ωB97X-D3(BJ) gives gaseous AlH3(OH2)⁺ (doublet, cation of: aquatrihydridoaluminium) a shortest Al–H bond length (central atom to ligand) of 1.547 angstrom, a maximum centre-to-ligand Al–H distance of 1.669 angstrom, an Al–O interatomic distance of 1.886 angstrom, a minimum H-Al-H angle of 58 degrees, a ∠(H–Al–H)_max of 137 degrees and a minimum bond angle θ(H–Al–O) of 104 degrees.
PBE0-D3(BJ) predicts that gaseous [AlH2Me]2 has a closest Al-H separation between the central atom and its ligands of 1.581 angstrom, a longest Al–H distance from central atom to ligand of 1.743 angstrom, a d(Al-C), centre to ligand of 1.946 angstrom, an intrinsic atomic orbital partial charge on the central aluminum of 0.79 e, a net atomic charge of the central aluminum atom by Bader partitioning of 2.27 e and a spacing between the two central atoms of 2.604 angstrom.
ωB97X-D3(BJ) predicts that gaseous AlH3(NEtMe2)⁺ (doublet, cation of: (ethyldimethylamine)trihydridoaluminium (DMEAA)) has a shortest Al–H bond length (central atom to ligand) of 1.556 angstrom, a maximum centre-to-ligand Al–H distance of 1.683 angstrom, an Al–N interatomic distance of 1.936 angstrom, a minimum H-Al-H angle of 54 degrees, a ∠(H–Al–H)_max of 130 degrees and a minimum bond angle θ(H–Al–N) of 106 degrees.
ωB97X-D3(BJ) predicts that gaseous AlH3(PH3)⁻ (doublet, in loosely held pieces, anion of: trihydrido(phosphine)aluminium) has a minimum Al-H distance of 1.634 angstrom and an Al–P interatomic distance of 3.610 angstrom.
ωB97X-D3(BJ) predicts that gaseous AlH2(OEt)⁻ (doublet, anion of: ethoxodihydridoaluminium) has a shortest Al–H bond length (central atom to ligand) of 1.629 angstrom, a maximum centre-to-ligand Al–H distance of 1.641 angstrom, an Al–O interatomic distance of 1.778 angstrom, an angle subtended at Al by two H atoms of 113 degrees, a minimum bond angle θ(H–Al–O) of 108 degrees and a largest H–Al–O bond angle of 109 degrees.
ωB97X-D3(BJ) gives gaseous AlH3(SMe2)⁻ (doublet, in loosely held pieces, anion of: (dimethyl sulfide)trihydridoaluminium) a minimum Al-H distance of 1.629 angstrom and an Al–S interatomic distance of 2.295 angstrom.